First-principles data

Crystal	System	Method	Result
first transition state in the aqueous cleavage of the Si-O bond of SiF3-OPO(OH)2 (a cluster model of phosphosilicate glass) by OH⁻	3 further explicit waters, etchant at 1 mol/L, associative path; at this point: Si-O forms and H transfer	ωB97M-V/SMD//B3LYP-D4	Si-O Wiberg bond order (bond to the leaving group) 0.75; IAO charge on the central Si atom 2.08 e; q_IAO(leaving O) -0.99 e; WBI of the forming Si–O bond 0.21
first intermediate in the aqueous cleavage of the Si-O bond of Si(OH)3-OCH3 (a cluster model of deposited SiO2) by water	3 further explicit waters, in pure water, associative path; at this point: adduct	ωB97M-V/SMD//B3LYP-D4	Si-O Wiberg bond order (bond to the leaving group) 0.61; IAO charge on the central Si atom 1.89 e; q_IAO(leaving O) -0.75 e
intermediate formed during F⁻-induced Si–O scission of the SiO2 model cluster Si(OH)3-OSi(OH)3 in water	2 further explicit waters, etchant at 1 mol/L, associative path; at this point: adduct	ωB97M-V/SMD//B3LYP-D4	Si-O Wiberg bond order (bond to the leaving group) 0.56; IAO charge on the central Si atom 1.91 e; q_IAO(leaving O) -1.05 e; Wiberg bond index of the newly formed Si–F bond 0.47
first transition state in the aqueous cleavage of the Si-O bond of Si(OH)3-OCH3 (a cluster model of deposited SiO2) by acid hydrolysis with H3O⁺	3 further explicit waters, etchant at 1 mol/L, associative path; at this point: Si-O forms and H transfer	ωB97M-V/SMD//B3LYP-D4	Si-O Wiberg bond order (bond to the leaving group) 0.53; IAO charge on the central Si atom 1.89 e; q_IAO(leaving O) -0.65 e; WBI of the forming Si–O bond 0.30
first intermediate in the aqueous cleavage of the Si-O bond of Si(OSiH3)F2-OSiH3 (a cluster model of SiO2) by water (helped by F⁻)	3 further explicit waters, etchant at 1 mol/L, associative path; at this point: adduct	ωB97M-V/SMD//B3LYP-D4	Si-O Wiberg bond order (bond to the leaving group) 0.68; IAO charge on the central Si atom 1.96 e; q_IAO(leaving O) -1.02 e
first transition state in the aqueous cleavage of the Si-O bond of Si(OSiH3)(OH)2-OSiH3 (a cluster model of SiO2) by water (helped by ethylenediamine)	3 further explicit waters, etchant at 1 mol/L, associative path; at this point: Si-O forms and 2 H transfers	ωB97M-V/SMD//B3LYP-D4	Si-O Wiberg bond order (bond to the leaving group) 0.58; IAO charge on the central Si atom 1.85 e; q_IAO(leaving O) -1.04 e; WBI of the forming Si–O bond 0.41
third intermediate in the aqueous cleavage of the Si-O bond of SiF3-OSiH3 (a cluster model of SiO2) by F⁻	3 further explicit waters, etchant at 1 mol/L, associative path; at this point: adduct	ωB97M-V/SMD//B3LYP-D4	Si-O Wiberg bond order (bond to the leaving group) 0.34; IAO charge on the central Si atom 1.98 e; q_IAO(leaving O) -0.84 e
first transition state in the aqueous cleavage of the Si-O bond of SiF2-O in the ring SiF2O(SiH2O)4 (a cluster model of SiO2) by acid hydrolysis with H3O⁺	3 further explicit waters, etchant at 1 mol/L, associative path; at this point: Si-O forms	ωB97M-V/SMD//B3LYP-D4	Si-O Wiberg bond order (bond to the leaving group) 0.70; IAO charge on the central Si atom 2.02 e; q_IAO(leaving O) -1.00 e; WBI of the forming Si–O bond 0.19
intermediate minimum on the reaction profile for Si–O scission by HF2⁻ in the water-solvated SiO2 model cluster Si(OH)3-OSiH3	1 further explicit water, etchant at 1 mol/L, associative path; at this point: adduct	ωB97M-V/SMD//B3LYP-D4	Si-O Wiberg bond order (bond to the leaving group) 0.66; IAO charge on the central Si atom 1.91 e; q_IAO(leaving O) -1.03 e; Wiberg bond index of the newly formed Si–F bond 0.47
the intermediate in the aqueous cleavage of the Si-O bond of Si(OH)2-O in the ring Si(OH)2O(SiH2O)3 (a cluster model of SiO2) by HF with H3O⁺	3 further explicit waters, etchant at 1 mol/L, its parts already together, associative path; at this point: adduct	ωB97M-V/SMD//B3LYP-D4	Si-O Wiberg bond order (bond to the leaving group) 0.66; IAO charge on the central Si atom 1.92 e; q_IAO(leaving O) -1.00 e; Wiberg bond index of the newly formed Si–F bond 0.49
intermediate in the aqueous cleavage of the Si-O bond of SiH2(OH)-OSiH3 (a cluster model of hydrogen silsesquioxane) by acid hydrolysis with H3O⁺	3 further explicit waters, etchant at 1 mol/L, associative path; at this point: adduct	ωB97M-V/SMD//B3LYP-D4	Si-O Wiberg bond order (bond to the leaving group) 0.39; IAO charge on the central Si atom 1.35 e; q_IAO(leaving O) -0.85 e
first intermediate in the aqueous cleavage of the Si-O bond of SiF3-OSi(CH3)3 (a cluster model of a silylated oxide or low-k film) by OH⁻	3 further explicit waters, etchant at 1 mol/L, associative path; at this point: adduct	ωB97M-V/SMD//B3LYP-D4	Si-O Wiberg bond order (bond to the leaving group) 0.71; IAO charge on the central Si atom 1.99 e; q_IAO(leaving O) -1.01 e
first intermediate in the aqueous cleavage of the Si-O bond of Si(OH)2F-OH by HF2⁻	3 further explicit waters, etchant at 1 mol/L, associative path; at this point: adduct	ωB97M-V/SMD//B3LYP-D4	Si-O Wiberg bond order (bond to the leaving group) 0.67; IAO charge on the central Si atom 1.95 e; q_IAO(leaving O) -0.89 e
first transition state of Si-O bond breaking in the aqueous etching of SiO2 by H3PO4 (modeled with the Si(OSiH3)(OH)2-OH cluster)	3 further explicit waters, etchant at 1 mol/L, associative path; at this point: Si-O forms and H transfer	ωB97M-V/SMD//B3LYP-D4	Si-O Wiberg bond order (bond to the leaving group) 0.60; IAO charge on the central Si atom 1.89 e; q_IAO(leaving O) -0.79 e; WBI of the forming Si–O bond 0.41
fourth transition state in the aqueous cleavage of the Si-O bond of Si(NH2)(OH)2-OSiH3 (a cluster model of silicon oxynitride) by acid hydrolysis with H3O⁺	3 further explicit waters, etchant at 1 mol/L, associative path; at this point: Si-O breaks	ωB97M-V/SMD//B3LYP-D4	Si-O Wiberg bond order (bond to the leaving group) 0.25; IAO charge on the central Si atom 1.89 e; q_IAO(leaving O) -0.86 e
second intermediate in the aqueous cleavage of the Si-O bond of SiF3-OSiH3 (a cluster model of SiO2) by water	3 further explicit waters, in pure water, associative path; at this point: adduct	ωB97M-V/SMD//B3LYP-D4	Si-O Wiberg bond order (bond to the leaving group) 0.65; IAO charge on the central Si atom 2.00 e; q_IAO(leaving O) -1.01 e
first intermediate along the pathway for aqueous Si–O cleavage by HCl in SiO2 modeled as the Si(OSiH3)F2-OSiH3 cluster	3 further explicit waters, etchant at 1 mol/L, its parts already together, associative path; at this point: adduct	ωB97M-V/SMD//B3LYP-D4	Si-O Wiberg bond order (bond to the leaving group) 0.70; IAO charge on the central Si atom 1.98 e; q_IAO(leaving O) -1.02 e
TS2 for H3PO4-assisted Si–O hydrolysis of Si(OSiH3)(OH)2-OSiH3 (SiO2 cluster model) in water	3 further explicit waters, etchant at 1 mol/L, associative path; at this point: 2 H transfers	ωB97M-V/SMD//B3LYP-D4	Si-O Wiberg bond order (bond to the leaving group) 0.49; IAO charge on the central Si atom 1.86 e; q_IAO(leaving O) -0.98 e
first transition state in the aqueous cleavage of the Si-O bond of Si(C2H5)(OH)2-OSiH3 (a cluster model of a low-k film or a silane's monolayer) by HF2⁻	3 further explicit waters, etchant at 1 mol/L, associative path; at this point: Si-F forms	ωB97M-V/SMD//B3LYP-D4	Si-O Wiberg bond order (bond to the leaving group) 0.64; IAO charge on the central Si atom 1.79 e; q_IAO(leaving O) -1.03 e; WBI of the forming Si–F bond 0.22
first transition state in the aqueous cleavage of the Si-O bond of Si(OH)F2-OSiH3 (a cluster model of SiO2) by HF with HCl	3 further explicit waters, etchant at 1 mol/L, its parts already together, associative path; at this point: Si-F forms and H transfer	ωB97M-V/SMD//B3LYP-D4	Si-O Wiberg bond order (bond to the leaving group) 0.77; IAO charge on the central Si atom 2.04 e; q_IAO(leaving O) -1.01 e; WBI of the forming Si–F bond 0.17
first transition state in the aqueous cleavage of the Si-O bond of Si(CH2Cl)(OH)2-OSiH3 (a cluster model of a low-k film or a silane's monolayer) by OH⁻	3 further explicit waters, etchant at 1 mol/L, associative path; at this point: Si-O forms and H transfer	ωB97M-V/SMD//B3LYP-D4	Si-O Wiberg bond order (bond to the leaving group) 0.66; IAO charge on the central Si atom 1.79 e; q_IAO(leaving O) -1.03 e; WBI of the forming Si–O bond 0.20
intermediate in the aqueous cleavage of the Si-O bond of Si(CH3)-O at a corner of the cage Si4O6, whose other corners bear H (a cluster model of a low-k organosilicate) by HF with H3O⁺	3 further explicit waters, etchant at 1 mol/L, its parts already together, associative path; at this point: adduct	ωB97M-V/SMD//B3LYP-D4	Si-O Wiberg bond order (bond to the leaving group) 0.54; IAO charge on the central Si atom 1.78 e; q_IAO(leaving O) -1.04 e; Wiberg bond index of the newly formed Si–F bond 0.40
first intermediate in the aqueous cleavage of the Si-O bond of Si(OH)3-OSiH3 (a cluster model of SiO2) by HF with H3PO4	3 further explicit waters, etchant at 1 mol/L, its parts already together, associative path; at this point: adduct	ωB97M-V/SMD//B3LYP-D4	Si-O Wiberg bond order (bond to the leaving group) 0.50; IAO charge on the central Si atom 1.91 e; q_IAO(leaving O) -1.00 e; Wiberg bond index of the newly formed Si–F bond 0.50
second transition state in the aqueous cleavage of the Si-O bond of Si-OH at a corner of the cage Si4O6, whose other corners bear H (a cluster model of SiO2) by H3PO4	3 further explicit waters, etchant at 1 mol/L, associative path; at this point: H transfer	ωB97M-V/SMD//B3LYP-D4	Si-O Wiberg bond order (bond to the leaving group) 0.52; IAO charge on the central Si atom 1.87 e; q_IAO(leaving O) -0.76 e
intermediate in the aqueous cleavage of the Si-O bond of Si(OSiH3)2(OH)-OSiH3 (a cluster model of SiO2) by OH⁻ with N(CH3)4⁺	3 further explicit waters, etchant at 1 mol/L, its parts already together, associative path; at this point: adduct	ωB97M-V/SMD//B3LYP-D4	Si-O Wiberg bond order (bond to the leaving group) 0.65; IAO charge on the central Si atom 1.84 e; q_IAO(leaving O) -1.00 e
intermediate in the aqueous cleavage of the Si-O bond of Si(OSiH3)2(CH3)-OSiH3 (a cluster model of a low-k organosilicate) by H2PO4⁻	3 further explicit waters, etchant at 1 mol/L, associative path; at this point: adduct	ωB97M-V/SMD//B3LYP-D4	Si-O Wiberg bond order (bond to the leaving group) 0.53; IAO charge on the central Si atom 1.76 e; q_IAO(leaving O) -1.02 e
second intermediate in the aqueous cleavage of the Si-O bond of SiF2-O in the ring SiF2O(SiH2O)2 (a cluster model of strained SiO2) by H3PO4	3 further explicit waters, etchant at 1 mol/L, associative path; at this point: adduct	ωB97M-V/SMD//B3LYP-D4	Si-O Wiberg bond order (bond to the leaving group) 0.34; IAO charge on the central Si atom 2.00 e; q_IAO(leaving O) -0.86 e
second transition state in the aqueous cleavage of the Si-O bond of Si(OH)3-OSi(OH)3 (a cluster model of SiO2) by HF with HCl	3 further explicit waters, etchant at 1 mol/L, its parts already together, associative path; at this point: H transfer	ωB97M-V/SMD//B3LYP-D4	Si-O Wiberg bond order (bond to the leaving group) 0.45; IAO charge on the central Si atom 1.93 e; q_IAO(leaving O) -0.95 e
third transition state in the aqueous cleavage of the Si-O bond of SiF3-OSiH3 (a cluster model of SiO2) by water (helped by F⁻)	3 further explicit waters, etchant at 1 mol/L, associative path; at this point: 2 H transfers	ωB97M-V/SMD//B3LYP-D4	Si-O Wiberg bond order (bond to the leaving group) 0.50; IAO charge on the central Si atom 1.95 e; q_IAO(leaving O) -1.00 e
the second transition state in the aqueous cleavage of the Si-O bond of SiF3-OSi(OH)3 (a cluster model of SiO2) by NH3	3 further explicit waters, etchant at 1 mol/L, associative path; at this point: Si-O forms	ωB97M-V/SMD//B3LYP-D4	Si-O Wiberg bond order (bond to the leaving group) 0.65; IAO charge on the central Si atom 2.00 e; q_IAO(leaving O) -1.03 e; WBI of the forming Si–O bond 0.09
the second transition state in the aqueous cleavage of the Si-O bond of Si(OSi(OH)3)2(OH)-OSi(OH)3 (a cluster model of SiO2) by HF with H3O⁺	3 further explicit waters, etchant at 1 mol/L, its parts already together, associative path; at this point: Si-O breaks and H transfer	ωB97M-V/SMD//B3LYP-D4	Si-O Wiberg bond order (bond to the leaving group) 0.43; IAO charge on the central Si atom 1.92 e; q_IAO(leaving O) -0.95 e
first intermediate in the aqueous cleavage of the Si-O bond of Si(OSiH3)2(CH3)-OSiH3 (a cluster model of a low-k organosilicate) by HF with H3PO4	3 further explicit waters, etchant at 1 mol/L, its parts already together, associative path; at this point: adduct	ωB97M-V/SMD//B3LYP-D4	Si-O Wiberg bond order (bond to the leaving group) 0.51; IAO charge on the central Si atom 1.78 e; q_IAO(leaving O) -0.99 e; Wiberg bond index of the newly formed Si–F bond 0.39